crystal	symmetry	functional	remark	result
Ca2 Ga4 Mg3	Cmce, no. 64	r2SCAN	-	principal EFG component V_zz at the Ca site 1.82 ×10²¹ V/m²; calcium electric field gradient (EFG) asymmetry parameter 0.83; Ca quadrupolar coupling constant C_Q (absolute value) 1.79 MHz; highest ν_NQR(Ca) 0.355 MHz
C3 Hf2 Nb2	C2/m, no. 12	r2SCAN	-	ε″ (interband, 3 eV) 15; ε″ (interband, 5 eV) 10
Ir3 Si2 Sr1	P6/mmm, no. 191	r2SCAN	-	DOS(E_F) (with SOC) 0.31 per eV per atom
ordered Hf₀.₅Ti₀.₅Mn	P4/mmm, no. 123	r2SCAN	-	density of electronic states at ε_F 1.31 per eV per atom
F2 I1 Na1 Pb1	Cmcm, no. 63	HSE06	-	computed E_gap 3.70 eV
Cu3 Mn1 S4	P4̄3m, no. 215	HSE06	-	computed smallest direct gap 0.82 eV
As3 At1 Cd2	C2/c, no. 15	r2SCAN+rVV10	-	average Bader volume of Cd 21.5 Å³; average Bader volume of As 25.2 Å³; average Bader volume of At 43.6 Å³
WRh5Ir4	P1	r2SCAN	-	minimum Rh–Ir interatomic distance 2.66 Å; minimum W–Ir interatomic distance 2.66 Å; first-neighbor distance r(Ir–Ir) 2.67 Å; first-neighbor distance r(Rh–Rh) 2.67 Å
Ca1 La2 N1 Zn1	P4/mmm, no. 123	r2SCAN+rVV10	-	ε″ (interband, 0.5 eV) 36; ε″ (interband, 0.75 eV) 22; ε″ (interband, 1 eV) 16; ε″ (interband, 1.25 eV) 10; ε″ (interband, 1.5 eV) 13; ε″ (interband, 2 eV) 12
Cs2 F6 In1 Rb1	Fm3̄m, no. 225	r2SCAN	-	CBM effective mass 0.52 m_0
Ti2Co3	I4/mmm	r2SCAN	-	average volume per atom 12.9 Å^3/atom
O2 Sc2 Se1	Fddd, no. 70	r2SCAN+SOC	-	valence-band spin splitting 0.00 meV; valence-band spin-splitting strength α_v 0.00 eV Å; conduction-electron spin splitting 0.00 meV; k-linear conduction-band spin-splitting coefficient 0.00 eV Å
Ag5 Pt6	C2/m, no. 12	r2SCAN	-	energy width ΔE of the hyperbolic window 0.00 eV; average interband ε₂ between 800 and 2500 nm 60
alpha-GeSe	Pnma	r2SCAN+rVV10	-	in-plane conduction-band effective mass 1.2 m_0; DOS effective mass m_d* of the conduction band 0.66 m_0; N_c at 300 K 1.3e+19 per cm³; splitting between the lowest and second-lowest conduction bands 1.28 eV; hole mass 1.0 m_0; in-plane hole mass 1.3 m_0
Rh1 Sc2 Y1	Pnma, no. 62	r2SCAN	-	average volume per atom 23.3 Å^3/atom
Ca2Zn(BO3)2	C2/m	r2SCAN	-	DOS effective mass m_d* of the conduction band 0.50 m_0; N_c at 300 K 8.8e+18 per cm³; splitting between the lowest and second-lowest conduction bands 0.15 eV; hole mass 1.6 m_0; hole density-of-states effective mass 4.5 m_0; effective density of states in the valence band at 300 K 2.4e+20 per cm³
Ag3 In4	P3̄, no. 147	r2SCAN	-	average Bader volume of Ag 21.1 Å³; average Bader volume of In 22.6 Å³
As1 Ce1 H1 Ru1	P4/nmm, no. 129	r2SCAN	-	average volume per atom 16.4 Å^3/atom
Ag14AuGa	Amm2	r2SCAN	-	average volume per atom 17.2 Å^3/atom
CrPd3Au2	Cmmm	r2SCAN	-	DOS(E_F) (with SOC) 0.67 per eV per atom
Au2 Lu1	I4/mmm, no. 139	r2SCAN	-	enthalpy of formation -0.92 eV/atom
Bi3 Sn4	R3̄m, no. 166	r2SCAN+rVV10	metallic, and in good metals electrons carry most of the heat	ratio of bulk modulus to shear modulus 1.94; v_l 3.09 km s⁻¹; shear-wave speed c_s 1.71 km s⁻¹; mean sound velocity v_m 1.90 km s⁻¹; T_D 181 K; minimum lattice thermal conductivity 0.37 W m-1 K-1
Ag2 F4 Sr1	C2/m, no. 12	r2SCAN	-	ratio of bulk modulus to shear modulus 3.47; v_l 2.35 km s⁻¹; shear-wave speed c_s 1.07 km s⁻¹; mean sound velocity v_m 1.21 km s⁻¹; T_D 137 K; minimum lattice thermal conductivity 0.36 W m-1 K-1
C₁₇H₁₇NO	P2₁, no. 4	r2SCAN+rVV10	-	CBM effective mass 6.40 m_0